Crystal	Symmetry	Case	Functional	Remark	Result
4H-SiC	-	complex formed by vanadium replacing Si and interstitial H, 4H polytype, charge +1, spin 1/2, on the quasi-cubic site of Si, about C1 symmetry, nucleus: H with 1 C at 1.09 Å and 1 V at 1.85 Å, part of the defect, 1.85 Å from the atom with the most spin	PBEsol on HSE06 geometries	-	¹H isotropic hyperfine coupling constant -3.96 MHz; T(¹H) (A∥ = A_iso + 2T) 11.5 MHz; Voronoi spin population of the atom 0.030 electrons
Si	-	complex formed by a substitutional Se dopant and interstitial H, charge 0, spin 1/2, about C3v symmetry, nucleus: H with 1 Si at 1.53 Å, part of the defect, 5.96 Å from the atom with the most spin	r²SCAN on HSE06 geometries	the cell is far too small for this state	¹H isotropic hyperfine coupling constant 9.84 MHz; T(¹H) (A∥ = A_iso + 2T) 0.08 MHz; Voronoi spin population of the atom 0.004 electrons
ordered Hf0.5Zr0.5O2	Pc	complex formed by Sc replacing Hf and interstitial H, polar orthorhombic phase, Hf and Zr in alternate (001) planes, charge +1, spin 1/2, about C1 symmetry, nucleus: H with 1 O at 0.98 Å, 1 Sc at 2.28 Å and 1 Zr at 2.49 Å, part of the defect, 3.14 Å from the atom with the most spin	PBEsol on HSE06 geometries	-	¹H isotropic hyperfine coupling constant -0.27 MHz; T(¹H) (A∥ = A_iso + 2T) 1.38 MHz; Voronoi spin population of the atom 0.000 electrons
α-Al2O3	R-3c	Zr on Al's site next to interstitial H, charge -1, spin 1/2, about C1 symmetry, nucleus: H with 1 Al at 1.68 Å and 1 Zr at 1.77 Å, part of the defect, 1.77 Å from the atom with the most spin	DD-PBE0 on HSE06 geometries	-	¹H isotropic hyperfine coupling constant -22.4 MHz; T(¹H) (A∥ = A_iso + 2T) 7.29 MHz; Voronoi spin population of the atom 0.053 electrons
HfSiO4	I4_1/amd	complex formed by a Si-on-Hf antisite defect and interstitial H, charge 0, spin 1/2, about C1 symmetry, nucleus: H with 1 O at 0.98 Å, part of the defect, 2.31 Å from the atom with the most spin	r²SCAN on HSE06 geometries	this charge is never the stable one	¹H isotropic hyperfine coupling constant -8.69 MHz; T(¹H) (A∥ = A_iso + 2T) 12.8 MHz; Voronoi spin population of the atom 0.098 electrons
h-BN	P63/mmc	Mg on B's site next to interstitial H, at the measured lattice, charge +1, spin 1/2, about C1 symmetry, nucleus: H with 1 N at 1.02 Å and 1 Mg at 2.12 Å, part of the defect, 2.28 Å from the atom with the most spin	r²SCAN on HSE06 geometries	-	¹H isotropic hyperfine coupling constant 2.17 MHz; T(¹H) (A∥ = A_iso + 2T) 3.86 MHz; Voronoi spin population of the atom 0.009 electrons
o-HfO2	Pca2_1	complex formed by Si replacing Hf and interstitial H, charge 0, spin 1/2, about C1 symmetry, nucleus: H with 1 O at 1.00 Å and 1 Hf at 2.57 Å, part of the defect, 1.88 Å from the atom with the most spin	hybrid DFT (HSE06)	this charge is never the stable one; the electron may be partly the host's own	¹H isotropic hyperfine coupling constant -5.00 MHz; T(¹H) (A∥ = A_iso + 2T) 36.1 MHz; Voronoi spin population of the atom 0.221 electrons; l = 0 projected spin population in the atom's PAW sphere 0.001 electrons; spin-up minus spin-down p occupation in the atom's PAW sphere 0.021 electrons
zinc-blende InP	F-43m	interstitial H, charge 0, spin 1/2, about C3v symmetry, nucleus: H with 1 P at 1.46 Å, part of the defect, 4.48 Å from the atom with the most spin	DD-PBE0 on HSE06 geometries	this charge is never the stable one	¹H isotropic hyperfine coupling constant 217 MHz; T(¹H) (A∥ = A_iso + 2T) 0.71 MHz; Voronoi spin population of the atom 0.110 electrons